Formula & Space group & Method & Result \\
\hline
AlLa$_{7}$ & Fm$\bar{3}$m & r2SCAN meta-GGA & unscreened plasma energy of free electrons 3.14 eV; lowest plasmon 10.12 eV; plasmonic quality −ε1/ε2 at 633 nm 0.73; sunlight absorbed by an opaque piece 24 %; daylight through a 10 nm film 18 %; mean interband ε2 from 800 to 2500 nm 76 \\
Al$_{9}$Rh$_{2}$ & P2$_{1}$/c & r2SCAN meta-GGA & unscreened plasma energy of free electrons 3.50 eV; least unscreened plasma energy over polarisations 2.71 eV; lowest plasmon 17.80 eV; sunlight absorbed by an opaque piece 39 %; daylight through a 10 nm film 14 %; width of hyperbolic range 0.00 eV \\
Ca5ScAu6 & Cmmm & r2SCAN meta-GGA & unscreened plasma energy of free electrons 5.33 eV; least unscreened plasma energy over polarisations 4.83 eV; lowest plasmon 10.92 eV; plasmonic quality −ε1/ε2 at 633 nm 1.1; sunlight absorbed by an opaque piece 32 %; daylight through a 10 nm film 53 % \\
Ca$_{4}$GaSi$_{3}$ & Pmm2 & r2SCAN meta-GGA & unscreened plasma energy of free electrons 2.44 eV; least unscreened plasma energy over polarisations 0.62 eV; lowest plasmon 13.26 eV; sunlight absorbed by an opaque piece 59 %; daylight through a 10 nm film 34 %; width of hyperbolic range 0.40 eV \\
MgScZn$_{6}$ & Amm2 & r2SCAN meta-GGA & unscreened plasma energy of free electrons 5.37 eV; least unscreened plasma energy over polarisations 5.01 eV; lowest plasmon 12.88 eV; plasmonic quality −ε1/ε2 at 633 nm 0.41; sunlight absorbed by an opaque piece 30 %; daylight through a 10 nm film 18 % \\
As$_{3}$In & R$\bar{3}$m & r2SCAN meta-GGA & unscreened plasma energy of free electrons 2.61 eV; least unscreened plasma energy over polarisations 2.33 eV; lowest plasmon 15.96 eV; sunlight absorbed by an opaque piece 53 %; daylight through a 10 nm film 19 %; width of hyperbolic range 0.00 eV \\
Ag$_{4}$Ga$_{3}$La$_{2}$Mg & P$\bar{4}$m2 & r2SCAN meta-GGA & unscreened plasma energy of free electrons 4.00 eV; least unscreened plasma energy over polarisations 3.38 eV; lowest plasmon 11.23 eV; plasmonic quality −ε1/ε2 at 633 nm 0.36; sunlight absorbed by an opaque piece 37 %; daylight through a 10 nm film 35 % \\
AgAu$_{2}$La$_{4}$Pd & R$\bar{3}$m & r2SCAN meta-GGA & unscreened plasma energy of free electrons 4.56 eV; least unscreened plasma energy over polarisations 4.35 eV; lowest plasmon 10.89 eV; plasmonic quality −ε1/ε2 at 633 nm 0.11; sunlight absorbed by an opaque piece 42 %; daylight through a 10 nm film 33 % \\